Calculated properties

WZn2Ag in P4/mmm was studied in r2SCAN, where its E_form equals 0.13 eV per atom.
Within optB88-vdW, Hg2PbS4Zn in Pmm2, No. 25 is found to have an E_form of -0.48 eV per atom.